DFT results

compound & space group & system & functional & result & experiment \\
\hline
PbSnTe2 & Pmma & -1% biaxial strain in the (001) plane & r2SCAN & lattice parameter a 7.812 Å; b-axis lattice constant 4.437 Å; lattice constant c 7.836 Å; crystal density 7.105 g cm⁻³; ⟨dNN⟩ 3.218 Å; shortest Sn–neighbor distance in the first coordination shell 3.196 Å & - \\
CsCl-type CsAu & Pm-3m & - & r2SCAN & lattice parameter a 4.281 Å; crystal density 6.982 g cm⁻³; ⟨dNN⟩ 3.707 Å; shortest Au–neighbor distance in the first coordination shell 3.707 Å; d_max from Au to its first coordination shell 3.707 Å & a = 4.263 Å (CsCl type), density 7.065 g/cm³ (CsCl type) \\
AsTaF8 & Cmmm & at 1.5 GPa & PBE+D3(BJ) & lattice parameter a 5.789 Å; lattice constant c 6.770 Å; crystal density 4.824 g cm⁻³; ⟨dNN⟩ 1.905 Å; mean As-site bond distance (CN = 6) 2.150 Å & - \\
orthorhombic VYTbC2 & #62 & - & PBE & lattice parameter a 6.556 Å; b-axis lattice constant 5.111 Å; lattice constant c 9.968 Å & - \\